First-principles data

1. aqueous reaction of H3PO4 with Si(NH2)3–NH2 (a molecular model of silicon nitride) to cleave the Si–N linkage, 1 further explicit water, etchant at 1 mol/L, associative path: LC-ωPBE-D3(BJ)/SMD//B3LYP-D4 (remark: this method missed its lab check; the change with temperature is unreliable; ωB97M-V's Si-N barriers are far below those from measured etch rates) log10 of the Eyring rate constant per bond (s⁻¹) at 80 °C and 1 M etchant 6.4, log10 of the Eyring rate constant per bond (s⁻¹) at 160 °C and 1 M etchant 8.1
2. aq. HO2⁻ oxidation of Ge(SiH3)F2-SiH3 (Ge-Si bond, cluster model for SiGe), 3 further explicit waters, etchant at 1 mol/L, multistep oxidation: PBE0-D3(BJ)/SMD//B3LYP-D4 (remark: this method missed its lab check; the change with temperature is unreliable; rough, as its top isn't a saddle; ωB97M-V's barriers for Ge and SiGe are far above those from measured etch rates) log10 of the Eyring rate constant per bond (s⁻¹) at 80 °C and 1 M etchant 4.4